- BaSrZn₆In (space group P3m1): r²SCAN lattice constant a 6.015 Å, lattice constant c 6.334 Å, density 6.124 g/cm³, mean distance to the nearest neighbour 2.780 Å
- Fe4Ir2GaGe (space group P-4m2): GGA-PBEsol bulk modulus 227 GPa
- Cs₅CuAs₂ (space group R3̄m): HSE formation energy -0.3 eV/atom
- Pt2Ni3B2 (space group C2/m): LDA (VWN) density of states within about 0.2 eV of the Fermi level 0.485 states/eV per atom
- MnAuSe₄ (space group P2/m), magnetic ordering: UUD: DFT-LDA net magnetic moment 0.1 μB/atom
- C₂N₂O₃ (space group Pnma): r²SCAN+D3(BJ) shear modulus (Hill average) 4.95 GPa, Young's modulus (Hill average) 12.82 GPa, Poisson's ratio (Hill average) 0.294
- ordered Sn₀.₂₅Ge₀.₇₅Te (space group Pmmm): PET-OMAD-S (machine-learned potential) volume 27 Å³/atom
- Hf₂ZrNbS₈ (space group P3m1), +1.6% axial strain in the [11̄00] direction: optB88-vdW density of states within about 0.4 eV of the Fermi level 0.240 states/eV per atom
- CoPtNi₂Si₄ (space group I4mm), (001) biaxial strain, ε = -2.4%: r²SCAN lattice constant a 3.572 Å, lattice constant c 14.69 Å, density 8.572 g/cm³, mean distance to the nearest neighbour 2.288 Å, shortest distance from Ni to its first shell of neighbours 2.273 Å, longest distance from Ni to its first shell of neighbours 2.275 Å
- Fe₂Co₃Pt (space group P3̄m1): GGA-PBEsol net magnetic moment 1.8 μB/atom
- W₂NbGe₂ (space group P4/mbm): HSE density of states within about 0.2 eV of the Fermi level 0.605 states/eV per atom
- Ga₃AsBi₂ (space group P4/mmm): r²SCAN formation energy 0.2 eV/atom
- VWIn (space group P3m1): MS-PBEl density of states within about 0.2 eV of the Fermi level 0.271 states/eV per atom, mean Fermi velocity 4.732 10⁵ m/s
- MnCo₃Ni₂ (space group Amm2): HSE density of states within about 0.2 eV of the Fermi level 0.260 states/eV per atom, spin polarisation near the Fermi level -27.84 %, largest spin moment on one atom 3.654 μB
- W₂TiS₂Se₄ (space group P3m1): GFN1-xTB (tight binding) (remark: doubtful: it relaxed to a cell whose proportions differ from the given one's by over 8%) volume 18 Å³/atom
- NbAg₃ (space group P4/nmm): r²SCAN density of states within about 0.2 eV of the Fermi level 0.476 states/eV per atom
- InGa4P2N2Sb (space group Cm), at 2.5 GPa: PET-OMAD-S (machine-learned potential) volume 18 Å³/atom
- TiTaNb (space group P3m1): HSE theoretical band gap 0.0 eV
- Hf₆CdBi₂ (space group P6̄2m): r²SCAN volume 23 Å³/atom
- Al2SSe2 (space group I41md), -3.6% uniaxial strain along [110], other dimensions held: r²SCAN hole mass (harmonic mean over directions) 0.621 m_e, energy relative to the unstrained cell 5.632 meV/atom, uniaxial stress, positive in tension -1.731 GPa
- Ni₃PdSn₃ (space group Cm): DFT-LDA density of states within about 0.2 eV of the Fermi level 0.599 states/eV per atom
- Sn₃Cl₄Br₂ (space group P3̄m1): rev-vdW-DF2 hole mass (harmonic mean over directions) 1.676 m_e
- ordered Mg₀.₅Cd₀.₅Pd₂Ga (space group P4/mmm): GGA-PBEsol lowest optical phonon at the zone centre (negative if imaginary) 76.04 cm⁻¹
- BeAs₂ (space group C2/c), (001) biaxial strain, ε = +1.6%: r²SCAN hole mass (harmonic mean over directions) 0.189 m_e, energy relative to the unstrained cell 4.239 meV/atom, mean in-plane stress, positive in tension 2.214 GPa